First-principles data

r2SCAN+rVV10//rev-vdW-DF2 gives H2O2 on Ir(111) at an initial Cp coverage of 1.9 nm⁻² (A = 1.61 nm²) (remark: the same calculation in rev-vdW-DF2 missed its lab check on clean surfaces; the layer has a lower arrangement that the search missed; the clean surface's cell may differ in width) a change in adsorption energy relative to the clean surface (positive = weaker binding) of -0.02 eV. rev-vdW-DF2 gives SiHCl3 adsorbed on the Si-terminated Mo3Si(110) surface pre-covered by 7.4 Br nm⁻² (A = 1.35 nm²) (remark: this method missed its lab check on clean surfaces; it binds differently on the clean surface) a change in adsorption energy relative to the clean surface (positive = weaker binding) of 0.17 eV.